First-principles data

compound & space group & case & method & remark & result \\
\hline
IrCu3 & P4/nmm, No. 129 & (100) facet, t_film = 6.7 Å & DFT-PBEsol & - & density of states within about 0.2 eV of the Fermi level 0.782 states/eV per atom \\
Co5Al & P-62m & (10-10) surface, 3.7 Å film & DFT (r2SCAN) & - & density of states within about 0.2 eV of the Fermi level 0.804 states/eV per atom; spin polarisation near the Fermi level -62.54 %; largest spin moment on one atom 1.964 μB \\
Hf2CuGe2 & C2/m, No. 12 & - & hybrid DFT (HSE06) & - & density of states within about 0.2 eV of the Fermi level 0.313 states/eV per atom \\
LaIrAl2 & Cmcm, No. 63 & (001) facet, t_film = 11.0 Å & OFR2 & - & density of states within about 0.2 eV of the Fermi level 0.613 states/eV per atom \\
Pt2Al & Pnma & (100) surface, 10.8 Å film & r2SCAN+SOC & - & density of states within about 0.2 eV of the Fermi level 0.395 states/eV per atom \\
Pd4Au & Immm, No. 71 & (001) facet, t_film = 20.8 Å & optPBE-vdW & - & density of states within about 0.2 eV of the Fermi level 1.885 states/eV per atom \\
MoFe4 & I4/m, No. 87 & (110) facet, t_film = 9.0 Å & DFT (r2SCAN) & doubtful & density of states within about 0.2 eV of the Fermi level 0.632 states/eV per atom; spin polarisation near the Fermi level -17.49 %; largest spin moment on one atom 2.906 μB \\
SrPdZnGe2 & I-4m2, No. 119 & (100) facet, t_film = 6.4 Å & DFT (r2SCAN) & doubtful & density of states within about 0.2 eV of the Fermi level 0.451 states/eV per atom \\